Crystal	Symmetry	Case	Functional	Remark	Quadrupole coupling eQVzz/h of ¹⁷O [MHz]	Net spin on the atom (in its Voronoi cell) [electrons]
monoclinic HfO2	P21/c	Sn on Hf's site next to Y on Hf's site, charge +1, spin 1, about C1 symmetry, nucleus: O with 3 Hf at 2.03 to 2.16 Å, 2.76 Å from the atom with the most spin	r²SCAN on HSE06 geometries	-	-1.40	0.076
θ-aluminum(III) oxide	-	complex formed by hydrogen at an interstitial site and hydrogen at an interstitial site, charge +1, spin 1/2, about C1 symmetry, nucleus: O with 3 Al at 1.78 to 1.92 Å, 2.19 Å from the atom with the most spin	r²SCAN on HSE06 geometries	this charge is never the stable one	2.80	0.042
ordered Hf₀.₅Zr₀.₅O₂	Pc, No. 7	complex formed by a substitutional scandium impurity at the hafnium site and a substitutional scandium impurity at the hafnium site, polar orthorhombic phase, Hf and Zr in alternate (001) planes, charge -1, spin 1/2, about C1 symmetry, nucleus: O with 1 Sc at 2.06 Å, 1 Zr at 2.11 Å and 1 Hf at 2.16 Å, 2.63 Å from the atom with the most spin	r²SCAN on HSE06 geometries	this charge is never the stable one	1.67	0.095